Simulation summary

Q: What does PBEsol ΔSCF on r²SCAN+rVV10 geometries give for a surface W atom (bonded to O and 10 W, and to N of the adsorbate; 1.0 Å below the adsorbate-free surface's top heavy atom) beside the adsorbed product of the step SiMe3(NMe2) → SiMe3* + NMe2* on (110) surface of tungsten with a 2×1 superstructure of oxygen in threefold hollows at half-monolayer coverage (at a coverage of 0.88/nm²) (remark: its lab check passed, but had no case like this; the product may have lower forms)?
A: The core-level W 4f7/2 binding energy (from the Fermi level, calibrated to one measured line) is 31.63 eV and the core-level W 4f7/2 binding-energy shift (relative to the substrate's own line) is 0.24 eV.